First-principles data

crystal & space group & theory & cell volume per atom [Å3/atom] \\
\hline
monoclinic K2O4Zr & C2/c & DFT-r2SCAN & 16.7 \\